Computed values

- amorphous InGaZnO4 (cooled at 3 K/ps), In atom (bonded to 6 O; 3.99 Å from the defect) at an O vacancy holding one H (charge +1; as H on metal; the missing O was bonded to 2 Ga and 2 Zn; nearest metals Zn at 1.6 Å, Zn at 2.2 Å, Ga at 2.3 Å, Ga at 2.6 Å and Ga at 3.5 Å): r²SCAN (remark: not checked against measurements; a learned potential made the glass; without the cell's charged background, about 0.2 eV higher per unit of positive charge; with the core hole its sign may differ) initial-state indium 1s core-electron binding energy minus its mean value in the film without defects -0.17 eV, initial-state ΔBE(In 1s) vs. the same atom without the defect -0.05 eV